Computed values

Formula & Symmetry & System & Method & Remark & Result \\
\hline
Li$_{4}$Ni$_{5}$O$_{10}$ & P$\bar{1}$ & - & PBEsol+DMFT at 600 K & - & DMFT magnetic-ion character of the band-edge states (lesser of the two edge values, 0 if there is no gap or a broad band defines it) 22 % \\
(10$\bar{1}$4)-oriented dolomite calcium magnesium carbonate surface & - & - & r2SCAN & - & surface energy γ 0.56 J/m2 \\
Ag$_{2}$BeSnS$_{4}$ & I$\bar{4}$ & - & QSGW & - & computed VBM–CBM gap 2.72 eV \\
Nb4CoPt3 & Pmm2 & - & r2SCAN & not an altermagnet & current spin polarization along the optimal direction 0.00 %; maximum altermagnetic splitting ΔE$_{max}$ 0.00 eV; mean altermagnetic spin-splitting energy ⟨ΔE⟩ 0.000 eV \\
(0 1 0)-oriented Er$_{3}$Fe$_{2}$Si$_{3}$ surface & Cmcm & - & r2SCAN & - & vacuum work function 2.96 eV \\
Co$_{2}$PS$_{3}$ & P2$_{1}$ & - & r2SCAN & - & mass density 4.99 g/cc; energy relative to the most stable decomposition products 36 meV/atom; cohesion energy 4.10 eV per atom; total DOS at the Fermi energy 0.22 per eV per atom \\
Sc$_{2}$C (discandium carbide) & P$\bar{3}$m1 & - & r2SCAN & - & atomic volume 18.0 Å3/atom \\
Na$_{4}$FeAl$_{3}$O$_{8}$ & P1 & - & r2SCAN & the magnetic order is undecided & net spin moment 0.31 μ_B/atom \\
BaAg$_{2}$Al$_{3}$ & P6/mmm & - & r2SCAN & - & computed VBM–CBM gap 0.00 eV \\
SrO$_{3}$ & Aea2 & - & HSE06 & - & computed direct band gap 4.48 eV \\
NiSn$_{2}$ & Fm$\bar{3}$m & - & r2SCAN & - & rutile-phase energy relative to the reference structure 75 meV/atom \\
ScNi$_{4}$Cu & F$\bar{4}$3m & - & r2SCAN & - & bulk modulus K 158 GPa \\
ZrV$_{6}$P$_{4}$ & P$\bar{6}$m2 & - & the RPA on formation and cohesion (on r2SCAN's orbitals) & from hcp Zr & E$_{f}$ (RPA) -0.88 eV per atom \\
chalcopyrite MgSnP$_{2}$ & - & - & r2SCAN+rVV10 & - & heat of formation -0.41 eV per atom \\
HfCuSi & Pnma & - & the RPA on a reaction (on r2SCAN's orbitals) & - & energy released on reaction with solid S (RPA) 1.93 eV per S atom \\
VFeP & Pnma & - & r2SCAN & - & atomic volume 11.3 Å3/atom \\
CoGa$_{2}$Al$_{6}$ & P$\bar{6}$2m & - & r2SCAN & - & heat of formation -0.12 eV per atom \\
Mn$_{5}$Ga$_{6}$ & C2/m & - & r2SCAN & - & modulus of elasticity in shear 48 GPa; modulus of elasticity in tension 120 GPa \\
B2 TbTl & - & - & r2SCAN+rVV10 & - & heat of formation -0.50 eV per atom \\
chalcopyrite magnesium silicon arsenide & - & - & r2SCAN & - & heat of formation -0.42 eV per atom \\
chalcopyrite cadmium silicon arsenide & - & - & a photovoltaic cell's simulation (drift-diffusion, with HSE06's gap and AMSET on r2SCAN's bands) & - & solar cell efficiency 16.02 %; J–V curve fill factor under solar irradiation 79 %; short-circuit photocurrent normalised to incident solar power 217 mA/W; open-circuit voltage (V$_{OC}$) in sunlight 0.94 V \\
Dy$_{3}$CoO$_{6}$ & Cmc2$_{1}$ & - & PBEsol+DMFT at 600 K & 4f levels left out & fraction of states at the poorer edge of the gap from a single magnetic species in dynamical mean-field theory 84 % \\
PoO2 & Fm-3m & (211) surface & r2SCAN & perhaps lowered by a distortion & surface energy γ 0.60 J/m2 \\
Ti$_{2}$VO$_{4}$ & C222$_{1}$ & - & r2SCAN+U & - & heat of formation -2.83 eV per atom \\